Simulation summary

Compound  Case  Theory  Remark  Result
the aqueous cleavage of the Si-Si bond of SiH(SiH3)2-SiH3 (a cluster model of silicon) by F⁻  1 further explicit water, etchant at 1 mol/L, associative path  DLPNO-CCSD(T)/CBS//B3LYP-D4 plus ωB97M-V/SMD solvation  this method missed its lab check; no saddle was found, so a constrained structure stands in for it; with so few waters the separated reactants lie too high, so the etchant seems too reactive  Gibbs energy of the first transition state relative to the separated reactants (Si-F forms, 25 °C) 28.7 kJ/mol
the aqueous cleavage of the Si-O bond of Si(OH)3-OSi(OSiH3)3 (a cluster model of SiO2) by water  3 further explicit waters, in pure water, associative path  LC-ωPBE-D3(BJ)/SMD//B3LYP-D4  this method missed its lab check; in ωB97M-V/SMD it lies below a neighboring minimum, so is no barrier from that side  Gibbs energy of the first transition state relative to the separated reactants (Si-O forms, 25 °C) 53.1 kJ/mol; Gibbs energy of the second transition state relative to the separated reactants (H transfer, 25 °C) 72.5 kJ/mol; Gibbs energy of the fourth transition state relative to the separated reactants (Si-O breaks, 25 °C) 76.5 kJ/mol
wet-etch step in which aqueous HF2⁻ breaks the Si-N bond of the SiBN cluster model SiF3-NHBH2  3 further explicit waters, etchant at 1 mol/L, associative path  LC-ωPBE-D3(BJ)/SMD//B3LYP-D4  this method missed its lab check; no saddle was found, so a constrained structure stands in for it  Gibbs energy of the first transition state relative to the separated reactants (Si-F forms, 25 °C) 30.6 kJ/mol
the aqueous cleavage of the Si-Si bond of Si(SiH3)F2-SiH3 (a cluster model of silicon) by HF2⁻  1 further explicit water, etchant at 1 mol/L, associative path  PBE0-D3(BJ)/SMD//B3LYP-D4  this method missed its lab check; no saddle was found, so a constrained structure stands in for it; in ωB97M-V/SMD it lies below a neighboring minimum, so is no barrier from that side; with so few waters the separated reactants lie too high, so the etchant seems too reactive  Gibbs energy of the first transition state relative to the separated reactants (Si-F forms and H transfer, 25 °C) 31.5 kJ/mol
Si(SiH3)3–Cl + HF reaction in water (Si–Cl cleavage, cluster model of Si following a halogen etch)  6 further explicit waters, etchant at 1 mol/L, associative path  ωB97M-V/C-PCM//B3LYP-D4  this method missed its lab check; no saddle was found, so a constrained structure stands in for it  Gibbs energy of the first transition state relative to the separated reactants (Si-F forms, 25 °C) 37.6 kJ/mol; Gibbs energy of the second transition state relative to the separated reactants (Si-Cl breaks, 25 °C) 10.6 kJ/mol
the aqueous oxidation of the Si-Si bond of SiHF2-SiH3 (a cluster model of silicon) by H2O2 with F⁻  3 further explicit waters, etchant at 1 mol/L, its parts already together, multistep oxidation  ωB97M-V/SMD//B3LYP-D4  this method missed its lab check; no saddle was found, so a constrained structure stands in for it  Gibbs energy of the first transition state relative to the separated reactants (Si-O forms, 25 °C) 14.3 kJ/mol